Computed values

Ac2SeH4 (R-3m)
functional: GGA-PBEsol
electron effective mass m*: 0.48 m_e

MoC (P6_3/mmc)
functional: OFR2
N(E) within ~0.2 eV of EF: 0.340 states/eV per atom
mean carrier speed at the Fermi energy: 3.487 10⁵ m/s
ΔE relative to the WC-type structure: 203.5 meV atom⁻¹

Ti5Ga (Cmmm)
functional: GGA-PBEsol
N(E) within ~0.2 eV of EF: 1.247 states/eV per atom
Hill shear modulus: 47.49 GPa
VRH Young's modulus: 126.1 GPa
Hill-averaged Poisson ratio: 0.328
longitudinal wave speed cL in a polycrystal: 5.897 km s⁻¹
shear sound speed (polycrystalline): 2.984 km s⁻¹

Ni3Ga (I4/mmm)
functional: r2SCAN+rVV10+SOC
remark: doubtful: the average over energy may be far from the value at the Fermi level itself, and can even change the other way
N(E) within ~0.2 eV of EF: 1.305 states/eV per atom